Computed values

Crystal  Symmetry  Functional  Formation energy [eV atom⁻¹]
In3AgAs2Se2  P-4m2  PET-OMAD-S (machine-learned potential)  -0.28
BaAgGe3  I4mm  r2SCAN  -0.34